According to r2SCAN+U, LuCrO3 (Pnma) (temperature: 300) (remark: without scattering by spins) has a lattice thermal conductivity along the most conductive direction at 300 K (BTE, r2SCAN+U) of 9.18 W/m·K, a directionally averaged isotopically pure lattice thermal conductivity κ_lat at 300 K from the Boltzmann transport equation with r²SCAN+U of 8.51 W/m·K, a lattice thermal conductivity along the a axis at 300 K from the Boltzmann transport equation with r2SCAN+U of 8.47 W/m·K, a b-axis lattice thermal conductivity κ_l at T = 300 K from Boltzmann transport theory at the r²SCAN+U level of 9.18 W/m·K and a r²SCAN+U Boltzmann transport lattice thermal conductivity κ_lat along [001] at 300 K of 7.75 W/m·K.
According to DFT (r2SCAN), γ-Be2(BO3)F has a formation enthalpy of -3.0 eV per atom.
At the hybrid DFT (HSE06) level, Hf2TiNb3O9N3 (P21) shows a calculated bandgap energy of 3.7 eV.
According to DFT (r2SCAN), a LaYCS(10-11) slab (R3m) has a γ_surf of 1.1 J/m2.